compound & space group & theory & max. k_t² [%] & maximum longitudinal piezoelectric constant e_33 [C/m²] & largest thin-film transverse piezoelectric coefficient e31,f [C/m²] & largest ratio of the squared effective piezoelectric coefficient e31,f to the absolute permittivity [GPa] & d_h [pC/N] & maximum thickness-shear electromechanical coupling coefficient k² [%] \\
\hline
hexagonal Nd3LiSiSe4S3 & P63 & r2SCAN+rVV10 & 23.8 & 1.62 & 2.27 & 23.6 & 16.2 & 33.9 \\